First-principles data

CuNpO4 (P21/c) by r2SCAN meta-GGA -> density ρ 7.85 g/cm^3, cohesive energy 5.51 eV per atom
half-Heusler MnAuSb by DFT (PBE) -> density ρ 9.29 g/cm^3, E_compound − E_competing phases 116 meV/atom, cohesive energy 3.16 eV per atom, total DOS at the Fermi energy 0.10 per eV per atom
In₂Ti₃TeO₁₂ (C2) by r2SCAN meta-GGA -> density ρ 5.59 g/cm^3, E_compound − E_competing phases 30 meV/atom, cohesive energy 5.49 eV per atom
δ-Pd₂Al₃ by r2SCAN meta-GGA -> density ρ 6.14 g/cm^3, E_compound − E_competing phases -43 meV/atom, cohesive energy 4.60 eV per atom, total DOS at the Fermi energy 0.22 per eV per atom [observed: density = 6.132 g/cm³ (X-ray)]
TiOF2 (Amm2) by r2SCAN+U -> density ρ 2.79 g/cm^3, E_compound − E_competing phases 23 meV/atom [observed: TiOF2 (cubic, Pm-3m): density = 3.09 g/cm³ (X-ray diffraction)]
AlWO₄ (C2/m) by DFT (PBE) -> density ρ 7.48 g/cm^3, E_compound − E_competing phases 13 meV/atom, cohesive energy 6.51 eV per atom [observed: density = 7.69 g/cm³ (single crystal)]
FeSnSe₂ (P2₁/c) by DFT (PBE) -> density ρ 4.96 g/cm^3, E_compound − E_competing phases 46 meV/atom, cohesive energy 3.66 eV per atom, total DOS at the Fermi energy 0.26 per eV per atom
MnO (P6₃/mmc) by r2SCAN+U -> density ρ 5.36 g/cm^3, E_compound − E_competing phases 29 meV/atom [observed: MnO (Fm-3m): density = 5.4 g/cm³ (298 K)]
GdMgAu (P-62m) by DFT (PBE) -> density ρ 8.90 g/cm^3, E_compound − E_competing phases -90 meV/atom, cohesive energy 3.43 eV per atom, total DOS at the Fermi energy 0.86 per eV per atom
MnFeRuSi (F-43m) by r2SCAN+rVV10 -> density ρ 8.40 g/cm^3, E_compound − E_competing phases 61 meV/atom, cohesive energy 5.34 eV per atom, total DOS at the Fermi energy 0.55 per eV per atom
InCl (Pnma) by DFT (PBE) -> density ρ 3.98 g/cm^3, E_compound − E_competing phases -23 meV/atom, cohesive energy 2.74 eV per atom [observed: InCl (P213): density = 4.2 g/cm³, cohesive energy = 2.95 eV per atom]
AgCO₂ (P2₁/c) by r2SCAN+rVV10 -> density ρ 5.42 g/cm^3, E_compound − E_competing phases 177 meV/atom, cohesive energy 5.01 eV per atom
MgPdBr₆ (R3) by vdW-DF-cx -> density ρ 4.62 g/cm^3
LaCo₂B₂ (I4/mmm) by r2SCAN meta-GGA -> density ρ 7.01 g/cm^3, E_compound − E_competing phases -56 meV/atom, cohesive energy 5.59 eV per atom, total DOS at the Fermi energy 0.40 per eV per atom
ArFeF₄ (P2₁/c) by r2SCAN+rVV10 -> density ρ 2.89 g/cm^3, E_compound − E_competing phases 12 meV/atom, cohesive energy 3.27 eV per atom
Sr2MnPtO6 (Fm-3m) by r2SCAN+U -> density ρ 7.27 g/cm^3, E_compound − E_competing phases 96 meV/atom, total DOS at the Fermi energy 0.34 per eV per atom
Ti5Al3 (I4/mmm) by r2SCAN meta-GGA -> density ρ 4.07 g/cm^3, E_compound − E_competing phases 14 meV/atom, cohesive energy 4.63 eV per atom, total DOS at the Fermi energy 1.01 per eV per atom
CrThS₃ (Pnma) by r2SCAN+rVV10 -> density ρ 6.16 g/cm^3, E_compound − E_competing phases -8 meV/atom, cohesive energy 5.63 eV per atom
K₂Co₂O₅ (C2/m) by r2SCAN+U -> density ρ 3.45 g/cm^3, E_compound − E_competing phases 162 meV/atom
Mn₁₀Al₁₁Si₉ (P4) by r2SCAN meta-GGA -> density ρ 5.06 g/cm^3, E_compound − E_competing phases 24 meV/atom, cohesive energy 4.08 eV per atom, total DOS at the Fermi energy 0.15 per eV per atom
Li₅BC₂ (R-3m) by r2SCAN meta-GGA -> density ρ 1.61 g/cm^3, E_compound − E_competing phases 135 meV/atom, cohesive energy 3.73 eV per atom
AgCuBr₄ (P4₂/m) by r2SCAN+rVV10 -> density ρ 4.34 g/cm^3, cohesive energy 2.44 eV per atom
Pb(OH)I (P3m1) by r2SCAN+rVV10 -> density ρ 6.82 g/cm^3, E_compound − E_competing phases 72 meV/atom, cohesive energy 3.43 eV per atom [observed: Pb(OH)I (orthorhombic): density = 6.83 g/cm³ (293 K)]
LaAc₃Fe₄O₁₂ (R-3c) by r2SCAN+U -> density ρ 8.16 g/cm^3, E_compound − E_competing phases 6 meV/atom
Os2Pt2H (P-3m1) by r2SCAN+rVV10 -> density ρ 20.19 g/cm^3, E_compound − E_competing phases 67 meV/atom, cohesive energy 6.29 eV per atom, total DOS at the Fermi energy 0.70 per eV per atom
RbNiF₄ (P-62m) by r2SCAN+U -> density ρ 4.10 g/cm^3
Cs₃Ru₂Cl₉ (R3m) by r2SCAN+U -> density ρ 3.78 g/cm^3, E_compound − E_competing phases 10 meV/atom
NbVOF₅ (I4mm) by r2SCAN+U -> density ρ 3.33 g/cm^3, E_compound − E_competing phases -34 meV/atom
gamma-P3N5 (Imm2) by r2SCAN meta-GGA -> density ρ 3.61 g/cm^3, E_compound − E_competing phases 88 meV/atom, cohesive energy 4.60 eV per atom [observed: density = 3.65 g/cm³ (γ)]
Ca₂Al₃As₃S₂ (Pmn2₁) by r2SCAN meta-GGA -> density ρ 3.20 g/cm^3, E_compound − E_competing phases 61 meV/atom, cohesive energy 4.25 eV per atom
LuMgIn (P-62m) by r2SCAN meta-GGA -> density ρ 7.20 g/cm^3, E_compound − E_competing phases -86 meV/atom, cohesive energy 3.23 eV per atom, total DOS at the Fermi energy 0.13 per eV per atom
Y₃InN (Pm-3m) by DFT (PBE) -> density ρ 5.86 g/cm^3, E_compound − E_competing phases -109 meV/atom, cohesive energy 5.06 eV per atom, total DOS at the Fermi energy 0.41 per eV per atom